Calculated properties

AlGa5Te6 (space group Cm, No. 8) by HSE06+D3(BJ) (remark: doubtful: it includes the strain energy of another functional's geometry) → energy of mixing ΔE_mix (reference states: GaTe and AlTe, both in space group C2/m) -2.140 meV atom⁻¹